crystal	symmetry	system	theory	remark	result
reaction HfHCpCl2* → HfHCl2* + (Cp)* on Hf/N-terminated HfN(100)	-	-	rev-vdW-DF2	this method puts whole depositions too far uphill	reaction energy (each species adsorbed separately) 0.75 eV
TiAlN2	I41/amd	C migration by the interstitial mechanism, at rest C takes a site of N and pushes that atom out	r2SCAN+rVV10 on rescaled r2SCAN geometries	not checked against measurements; by separate channels that join only at a higher energy	migration barrier for diffusion within the (001) plane (without zero-point energy) 1.98 eV; migration barrier for diffusion within the (001) plane (with zero-point energy from r2SCAN) 1.92 eV